PET-OMAD-S (machine-learned potential) gives Ru2VTi [Fm-3m] a formation energy referenced to the Pm-3m phases of VRu and TiRu of 12.34 meV atom⁻¹.
GGA-PBEsol gives W2VTa [P4/mmm] a DOS near E_F (about ±0.2 eV) of 0.748 states/eV per atom, a mean Fermi speed of 5.932 10⁵ m/s, a shear modulus (VRH average) of 83.08 GPa, a modulus of elasticity (Hill average) of 225.3 GPa, a c11 of 365.9 GPa and a c12 of 221.6 GPa.